DFT results

formula	symmetry	system	measured	theory	remark	result
InSbO4	P4/m, #83	face: (1 3 1)	-	DFT-PBEsol	-	area-averaged γ of the equilibrium crystal shape (ECS) 0.56 J m⁻²; fractional area of the dominant set of symmetry-equivalent faces on the Wulff polyhedron 60 %; flatness of the equilibrium crystal shape 1; crystal elongation from the Wulff construction 2.13; particle sphericity from the Wulff construction 0.84; formation energy of a 5 nm nanoparticle -1.396 eV atom⁻¹
cesium nickel silicide (CsNi2Si2)	I4/mmm, #139	face: (0 0 1)	-	DFT-r2SCAN	with most of the surface rearranged	area-averaged γ of the equilibrium crystal shape (ECS) 0.50 J m⁻²; flatness of the equilibrium crystal shape 2.07; crystal elongation from the Wulff construction 1; particle sphericity from the Wulff construction 0.86; formation energy of a 5 nm nanoparticle -0.056 eV atom⁻¹; area fraction of {001} facets in the Wulff shape 28 %
sodium gadolinium osmium silicide (NaGdOs3Si3)	P4/nmm, #129	-	-	DFT-r2SCAN	-	area-averaged γ of the equilibrium crystal shape (ECS) 0.60 J m⁻²; fractional area of the dominant set of symmetry-equivalent faces on the Wulff polyhedron 80 %; flatness of the equilibrium crystal shape 7.81; crystal elongation from the Wulff construction 1; particle sphericity from the Wulff construction 0.50; formation energy of a 5 nm nanoparticle -0.387 eV atom⁻¹
CsHf4Si6Te2	Cmmm, #65	-	-	r²SCAN+rVV10	-	area-averaged γ of the equilibrium crystal shape (ECS) 0.62 J m⁻²; fractional area of the dominant set of symmetry-equivalent faces on the Wulff polyhedron 66 %; flatness of the equilibrium crystal shape 3.87; crystal elongation from the Wulff construction 1.12; particle sphericity from the Wulff construction 0.68; formation energy of a 5 nm nanoparticle -0.602 eV atom⁻¹
cesium tungsten telluride (CsW3Te3)	P6_3/m, #176	-	-	r²SCAN+rVV10	-	area-averaged γ of the equilibrium crystal shape (ECS) 0.37 J m⁻²; flatness of the equilibrium crystal shape 1; crystal elongation from the Wulff construction 3.59; particle sphericity from the Wulff construction 0.77; formation energy of a 5 nm nanoparticle -0.307 eV atom⁻¹
iridium silicide (Ir3Si7)	Im-3m, #229	-	-	DFT-r2SCAN	-	area-averaged γ of the equilibrium crystal shape (ECS) 1.42 J m⁻²; flatness of the equilibrium crystal shape 1; crystal elongation from the Wulff construction 1; particle sphericity from the Wulff construction 0.95; formation energy of a 5 nm nanoparticle -0.308 eV atom⁻¹
Ca2LaN2	P-3m1	-	-	r²SCAN+rVV10	-	area-averaged γ of the equilibrium crystal shape (ECS) 0.68 J m⁻²; flatness of the equilibrium crystal shape 1.46; crystal elongation from the Wulff construction 1; formation energy of a 5 nm nanoparticle -1.044 eV atom⁻¹
Sn	I4/mmm, #139	-	Sn (I41/amd): mean surface energy 0.68 J/m² (at the melting point)	r²SCAN+rVV10	with most of the surface rearranged	area-averaged γ of the equilibrium crystal shape (ECS) 0.56 J m⁻²; flatness of the equilibrium crystal shape 1; crystal elongation from the Wulff construction 1.03; particle sphericity from the Wulff construction 0.98; formation energy of a 5 nm nanoparticle 0.249 eV atom⁻¹
cubic AlV2O4	-	-	-	DFT-r2SCAN	-	area-averaged γ of the equilibrium crystal shape (ECS) 1.99 J m⁻²; crystal elongation from the Wulff construction 1; formation energy of a 5 nm nanoparticle -2.675 eV atom⁻¹
zincite (ZnO)	-	-	-	r²SCAN+rVV10	-	area-averaged γ of the equilibrium crystal shape (ECS) 1.52 J m⁻²; fractional area of the dominant set of symmetry-equivalent faces on the Wulff polyhedron 42 %; flatness of the equilibrium crystal shape 1
cesium titanium telluride (Cs2TiTe3)	C2/m, #12	-	-	r²SCAN+rVV10	-	area-averaged γ of the equilibrium crystal shape (ECS) 0.20 J m⁻²; fractional area of the dominant set of symmetry-equivalent faces on the Wulff polyhedron 36 %; flatness of the equilibrium crystal shape 1.12; crystal elongation from the Wulff construction 1.34; particle sphericity from the Wulff construction 0.89; formation energy of a 5 nm nanoparticle -1.053 eV atom⁻¹
copper tin bromide (Cu15Sn16Br)	R-3m, #166	-	-	r²SCAN+rVV10	with most of the surface rearranged	area-averaged γ of the equilibrium crystal shape (ECS) 0.50 J m⁻²; fractional area of the dominant set of symmetry-equivalent faces on the Wulff polyhedron 67 %; flatness of the equilibrium crystal shape 3.58; crystal elongation from the Wulff construction 1; particle sphericity from the Wulff construction 0.69; formation energy of a 5 nm nanoparticle 0.091 eV atom⁻¹
CsHf12B16Bi7	P3m1, #156	-	-	r²SCAN+rVV10	-	area-averaged γ of the equilibrium crystal shape (ECS) 0.56 J m⁻²; fractional area of the dominant set of symmetry-equivalent faces on the Wulff polyhedron 75 %; flatness of the equilibrium crystal shape 6.47; crystal elongation from the Wulff construction 1; particle sphericity from the Wulff construction 0.56; formation energy of a 5 nm nanoparticle -0.648 eV atom⁻¹
Ti14Ge3N12	P-6m2, #187	-	-	DFT-r2SCAN	-	area-averaged γ of the equilibrium crystal shape (ECS) 1.64 J m⁻²; fractional area of the dominant set of symmetry-equivalent faces on the Wulff polyhedron 59 %; flatness of the equilibrium crystal shape 1.82; crystal elongation from the Wulff construction 1; particle sphericity from the Wulff construction 0.86; formation energy of a 5 nm nanoparticle -1.527 eV atom⁻¹
Hf8N	P2/m	face: (0 0 1)	-	DFT-r2SCAN	-	area-averaged γ of the equilibrium crystal shape (ECS) 2.05 J m⁻²; fractional area of the dominant set of symmetry-equivalent faces on the Wulff polyhedron 17 %; flatness of the equilibrium crystal shape 1.04; crystal elongation from the Wulff construction 1.03; particle sphericity from the Wulff construction 0.95; formation energy of a 5 nm nanoparticle -0.136 eV atom⁻¹
NaLi2TaSi4O12	P2_1, #4	face: (1 0 0)	-	DFT-r2SCAN	-	area-averaged γ of the equilibrium crystal shape (ECS) 0.28 J m⁻²; fractional area of the dominant set of symmetry-equivalent faces on the Wulff polyhedron 86 %; area fraction of {100} facets in the Wulff shape 6 %
pyrite-type SnO2	Pa-3, #205	-	-	DFT-r2SCAN	-	area-averaged γ of the equilibrium crystal shape (ECS) 1.37 J m⁻²; fractional area of the dominant set of symmetry-equivalent faces on the Wulff polyhedron 63 %; flatness of the equilibrium crystal shape 1; crystal elongation from the Wulff construction 1; particle sphericity from the Wulff construction 0.94; formation energy of a 5 nm nanoparticle -1.644 eV atom⁻¹
perovskite CaRhO3	-	-	-	DFT-r2SCAN	-	area-averaged γ of the equilibrium crystal shape (ECS) 1.45 J m⁻²; flatness of the equilibrium crystal shape 1.01; crystal elongation from the Wulff construction 1.01; particle sphericity from the Wulff construction 0.96; formation energy of a 5 nm nanoparticle -1.766 eV atom⁻¹
titanium palladium germanide (TiPd6Ge)	Fm-3m, #225	-	-	DFT-r2SCAN	-	area-averaged γ of the equilibrium crystal shape (ECS) 1.61 J m⁻²; fractional area of the dominant set of symmetry-equivalent faces on the Wulff polyhedron 42 %; flatness of the equilibrium crystal shape 1; crystal elongation from the Wulff construction 1; particle sphericity from the Wulff construction 0.96; formation energy of a 5 nm nanoparticle -0.281 eV atom⁻¹
Mn2Au3 intermetallic	P4_132, #213	-	-	DFT-r2SCAN	-	area-averaged γ of the equilibrium crystal shape (ECS) 1.13 J m⁻²; flatness of the equilibrium crystal shape 1; crystal elongation from the Wulff construction 1; particle sphericity from the Wulff construction 0.98; formation energy of a 5 nm nanoparticle -0.024 eV atom⁻¹
titanium vanadium carbide (TiVC2)	R-3m, #166	-	-	DFT-r2SCAN	-	area-averaged γ of the equilibrium crystal shape (ECS) 1.52 J m⁻²; fractional area of the dominant set of symmetry-equivalent faces on the Wulff polyhedron 100 %; flatness of the equilibrium crystal shape 1; crystal elongation from the Wulff construction 1; particle sphericity from the Wulff construction 0.81; formation energy of a 5 nm nanoparticle -0.635 eV atom⁻¹
potassium niobium oxide (KNb3O8)	Cmcm, #63	-	-	DFT-r2SCAN	-	area-averaged γ of the equilibrium crystal shape (ECS) 0.46 J m⁻²; fractional area of the dominant set of symmetry-equivalent faces on the Wulff polyhedron 54 %; flatness of the equilibrium crystal shape 3.02; crystal elongation from the Wulff construction 1.06; particle sphericity from the Wulff construction 0.76; formation energy of a 5 nm nanoparticle -2.784 eV atom⁻¹
C40 NbGe2	-	-	-	r²SCAN+rVV10	-	area-averaged γ of the equilibrium crystal shape (ECS) 1.78 J m⁻²; fractional area of the dominant set of symmetry-equivalent faces on the Wulff polyhedron 48 %; flatness of the equilibrium crystal shape 1; crystal elongation from the Wulff construction 1.1; particle sphericity from the Wulff construction 0.96; formation energy of a 5 nm nanoparticle -0.147 eV atom⁻¹
Rb2CuAl4Si2	I4/mmm	-	-	r²SCAN+rVV10	-	area-averaged γ of the equilibrium crystal shape (ECS) 0.27 J m⁻²; fractional area of the dominant set of symmetry-equivalent faces on the Wulff polyhedron 77 %; flatness of the equilibrium crystal shape 5.95; crystal elongation from the Wulff construction 1; particle sphericity from the Wulff construction 0.56; formation energy of a 5 nm nanoparticle -0.058 eV atom⁻¹
zirconium platinum antimonide (Zr5PtSb3)	P6_3/mcm, #193	-	-	DFT-r2SCAN	-	area-averaged γ of the equilibrium crystal shape (ECS) 1.27 J m⁻²; fractional area of the dominant set of symmetry-equivalent faces on the Wulff polyhedron 57 %; flatness of the equilibrium crystal shape 1; crystal elongation from the Wulff construction 1.18; particle sphericity from the Wulff construction 0.93; formation energy of a 5 nm nanoparticle -0.697 eV atom⁻¹
LaPrHo2Sb2Se2	I4/mmm, #139	face: (0 0 1)	-	DFT-r2SCAN	-	area-averaged γ of the equilibrium crystal shape (ECS) 0.55 J m⁻²; flatness of the equilibrium crystal shape 1.08; crystal elongation from the Wulff construction 1; particle sphericity from the Wulff construction 0.81; formation energy of a 5 nm nanoparticle -1.609 eV atom⁻¹; area fraction of {001} facets in the Wulff shape 35 %
yttrium zirconium nitride (Y15Zr2N19)	P4/mmm, #123	-	-	DFT-r2SCAN	-	area-averaged γ of the equilibrium crystal shape (ECS) 0.66 J m⁻²; fractional area of the dominant set of symmetry-equivalent faces on the Wulff polyhedron 59 %; flatness of the equilibrium crystal shape 2.9; crystal elongation from the Wulff construction 1; particle sphericity from the Wulff construction 0.71; formation energy of a 5 nm nanoparticle -1.715 eV atom⁻¹
Li2Ti3Si3C	P6_3/mcm, #193	face: (0 0 1)	-	DFT-r2SCAN	-	area-averaged γ of the equilibrium crystal shape (ECS) 1.46 J m⁻²; fractional area of the dominant set of symmetry-equivalent faces on the Wulff polyhedron 57 %; flatness of the equilibrium crystal shape 1; crystal elongation from the Wulff construction 1.12; particle sphericity from the Wulff construction 0.93; formation energy of a 5 nm nanoparticle -0.404 eV atom⁻¹
LaAsO4	I4_1/a, #88	-	-	DFT-r2SCAN	-	area-averaged γ of the equilibrium crystal shape (ECS) 0.89 J m⁻²; fractional area of the dominant set of symmetry-equivalent faces on the Wulff polyhedron 58 %; flatness of the equilibrium crystal shape 1.18; crystal elongation from the Wulff construction 1; particle sphericity from the Wulff construction 0.92; formation energy of a 5 nm nanoparticle -2.504 eV atom⁻¹
Rb2MgSb4O12	R-3, #148	-	-	r²SCAN+rVV10	-	area-averaged γ of the equilibrium crystal shape (ECS) 0.57 J m⁻²; fractional area of the dominant set of symmetry-equivalent faces on the Wulff polyhedron 51 %; flatness of the equilibrium crystal shape 3.13; crystal elongation from the Wulff construction 1; particle sphericity from the Wulff construction 0.75; formation energy of a 5 nm nanoparticle -1.785 eV atom⁻¹
In3Al3SiS8	P222, #16	-	-	r²SCAN+rVV10	with most of the surface rearranged	area-averaged γ of the equilibrium crystal shape (ECS) 0.35 J m⁻²; fractional area of the dominant set of symmetry-equivalent faces on the Wulff polyhedron 52 %; flatness of the equilibrium crystal shape 1.3; crystal elongation from the Wulff construction 3.13; particle sphericity from the Wulff construction 0.76; formation energy of a 5 nm nanoparticle -0.853 eV atom⁻¹
hafnium molybdenum oxide (HfMo2O8)	P6_3/m, #176	-	-	DFT-r2SCAN	-	area-averaged γ of the equilibrium crystal shape (ECS) 0.41 J m⁻²; fractional area of the dominant set of symmetry-equivalent faces on the Wulff polyhedron 68 %; flatness of the equilibrium crystal shape 1; crystal elongation from the Wulff construction 1.76; particle sphericity from the Wulff construction 0.88; formation energy of a 5 nm nanoparticle -2.439 eV atom⁻¹